{"compound": "one Cr atom on a free-standing trigonal-prismatic (1H) MoS2 monolayer missing two adjacent S atoms from its upper face", "system": "deposited from above, final relaxed position, 79 atoms in the periodic sheet", "method": "r²SCAN+rVV10", "highest filled level relative to the vacuum (on the atom's side) [eV]": -5.41, "lowest empty level relative to the vacuum (on the atom's side) [eV]": -4.82}
{"compound": "one Pb atom on free-standing monolayer 1H-WS2 with two S vacancies, one in each face and as close as they can be", "system": "where it lands, in a periodic sheet of 79 atoms", "method": "HSE06+rVV10 on r²SCAN+rVV10 geometries", "highest filled level relative to the vacuum (on the atom's side) [eV]": -5.28, "lowest empty level relative to the vacuum (on the atom's side) [eV]": -4.31}
{"compound": "Pd adatom on a free-standing GaS monolayer containing a single top-layer S vacancy", "system": "deposited from above, final relaxed position, 63 atoms in the periodic sheet", "method": "HSE06+rVV10 on r²SCAN+rVV10 geometries", "highest filled level relative to the vacuum (on the atom's side) [eV]": -6.48, "lowest empty level relative to the vacuum (on the atom's side) [eV]": -3.47}
{"compound": "Ni adatom on free-standing single-layer hexagonal BN with a four-atom vacancy (one N plus its three nearest neighbours) and 6 O-substituted rim atoms", "system": "as adsorbed, periodic sheet model with 68 atoms", "method": "HSE06+rVV10 on r²SCAN+rVV10 geometries", "highest filled level relative to the vacuum (on the atom's side) [eV]": -3.35, "lowest empty level relative to the vacuum (on the atom's side) [eV]": -1.66}
{"compound": "one K atom on defect-free freestanding single-layer 1T-SnS2", "system": "as adsorbed, periodic sheet model with 48 atoms", "method": "HSE06+rVV10 on r²SCAN+rVV10 geometries", "remark": "the spin state depends on the k-mesh", "highest filled level relative to the vacuum (on the atom's side) [eV]": -4.08, "lowest empty level relative to the vacuum (on the atom's side) [eV]": -3.80}
{"compound": "Li adatom on a free-standing 1T-HfSe2 monolayer with a nearest-neighbour Se divacancy across the layer, one vacancy in the top and one in the bottom face", "system": "as adsorbed, periodic sheet model with 46 atoms", "method": "HSE06+rVV10 on r²SCAN+rVV10 geometries", "highest filled level relative to the vacuum (on the atom's side) [eV]": -4.66, "lowest empty level relative to the vacuum (on the atom's side) [eV]": -4.38}
{"compound": "one Li atom on a free-standing trigonal-prismatic (1H) WSe2 monolayer missing two adjacent Se atoms from its upper face", "system": "deposited from above, final relaxed position, 79 atoms in the periodic sheet", "method": "r²SCAN+rVV10", "highest filled level relative to the vacuum (on the atom's side) [eV]": -4.54, "lowest empty level relative to the vacuum (on the atom's side) [eV]": -3.99}
{"compound": "K adatom on a free-standing GaS monolayer containing a single top-layer S vacancy", "system": "deposited from above, final relaxed position, 63 atoms in the periodic sheet", "method": "r²SCAN+rVV10", "highest filled level relative to the vacuum (on the atom's side) [eV]": -3.90, "lowest empty level relative to the vacuum (on the atom's side) [eV]": -3.27}
{"compound": "one Co atom on a free-standing 1H-WS2 sheet with a WS3 vacancy complex cut from the top side, three S neighbours of the missing W being absent", "system": "deposited from above, final relaxed position, 77 atoms in the periodic sheet", "method": "HSE06+rVV10 on r²SCAN+rVV10 geometries", "highest filled level relative to the vacuum (on the atom's side) [eV]": -5.92, "lowest empty level relative to the vacuum (on the atom's side) [eV]": -5.32}
{"compound": "single Ti adatom on free-standing pristine monolayer h-BN under 4% biaxial tensile strain", "system": "as adsorbed, periodic sheet model with 72 atoms", "method": "HSE06+rVV10 on r²SCAN+rVV10 geometries", "highest filled level relative to the vacuum (on the atom's side) [eV]": -3.54, "lowest empty level relative to the vacuum (on the atom's side) [eV]": -1.77}
{"compound": "one Bi atom on a free-standing 1H-MoSe2 sheet with a MoSe3 vacancy complex cut from the top side, three Se neighbours of the missing Mo being absent", "system": "deposited from above, final relaxed position, 77 atoms in the periodic sheet", "method": "HSE06+rVV10 on r²SCAN+rVV10 geometries", "highest filled level relative to the vacuum (on the atom's side) [eV]": -5.44, "lowest empty level relative to the vacuum (on the atom's side) [eV]": -4.53}
{"compound": "one V atom on defect-free freestanding single-layer 1T-ZrS2", "system": "as adsorbed, periodic sheet model with 48 atoms", "method": "HSE06+rVV10 on r²SCAN+rVV10 geometries", "remark": "the spin state depends on the k-mesh", "highest filled level relative to the vacuum (on the atom's side) [eV]": -5.14, "lowest empty level relative to the vacuum (on the atom's side) [eV]": -4.72}